Computed values

sapphire (Al$_{2}$O$_{3}$), osmium replacing aluminum, charge +2, spin 3/2, about C3 symmetry, nucleus: Al with 6 O at 1.82 to 2.03 Å, 3.6 Å from the atom with the most spin, mean of 3 alike
functional: r2SCAN on HSE06 geometries
²⁷Al C$_{Q}$: 3.66 MHz
spin density integrated over the atom's Voronoi cell: 0.005 electrons

wurtzite AlN (P6$_{3}$mc), lithium replacing aluminum, charge -1, spin 1/2, about C3v symmetry, nucleus: Al with 4 N at 1.89 to 1.91 Å, 2.83 Å from the atom with the most spin
functional: hybrid DFT (HSE06)
²⁷Al C$_{Q}$: 2.08 MHz
asymmetry of the EFG tensor: 0.00
spin density integrated over the atom's Voronoi cell: -0.003 electrons
s-orbital spin population in the atom's PAW sphere: 0.001 electrons
p-orbital spin population in the atom's PAW sphere: -0.002 electrons
atomic d spin population ρ$_{d}$ (PAW sphere): -0.001 electrons